First-principles data

VTaC2 [No. 123] | r²SCAN | volume per atom 10.2 Å3/atom